{"compound": "NbSe2", "space_group": "P63/mmc", "system": "Lu substituting for Nb (site 2 of 2), 1 in 12", "method": "r2SCAN+D3(BJ)-ATM", "ΔE_sub [eV]": -0.71}
{"compound": "KPZn", "space_group": "P63/mmc", "system": "(11-20) surface plane, slab thickness = 6.1 Å", "method": "hybrid DFT (HSE06)", "E_vac − E_VBM [eV]": 4.35}
{"compound": "Zn3Mo2O9", "space_group": "P21/m", "system": "Bi substituting for Zn (site 2 of 3), 1 in 6", "method": "DFT (r2SCAN)", "remark": "doubtful: differences from other cells or methods may come from unequal k-meshes, smearings or other settings", "maximum local spin moment [Bohr magnetons]": 0.174}
{"compound": "Ga3Sr2", "space_group": "Cmcm", "method": "DFT (r2SCAN)", "DOS within ~0.4 eV of E_F [states/eV per atom]": 0.531}
{"compound": "CuSe2Cl", "space_group": "P21/c", "method": "DFT (LDA)", "average electron effective mass [mₑ]": 0.85}
{"compound": "Ge2HfRh3", "space_group": "P63/mmc", "method": "DFT (r2SCAN)", "DOS within ~0.4 eV of E_F [states/eV per atom]": 0.304}
{"compound": "GeLa2O9Zr2", "space_group": "C2/m", "method": "MACE-MPA-0 (machine-learned potential)", "heat of formation [eV atom⁻¹]": -3.21}
{"compound": "Ba2CaO4Sr", "space_group": "P4/mmm", "method": "hybrid DFT (HSE06)", "remark": "doubtful", "direction-averaged hole mass m_h (harmonic mean) [mₑ]": 0.829}